{"compound": "MoF6* → MoF5* + F* on Si-terminated tetragonal MoSi2(112) with 7.3 F/nm² preadsorbed", "system": "cell cross-section 1.24 nm^2", "method": "RPBE//rev-vdW-DF2", "remark": "the surface itself rearranges; the layer rearranges into a higher form than its reference, and a lower one may exist; may include a further rebuilding of the surface; the saddle is mainly another motion than the bond's breaking; the clean surface's value is doubtful", "change in apparent activation energy relative to the clean surface, both measured from the gas phase [eV]": 2.11}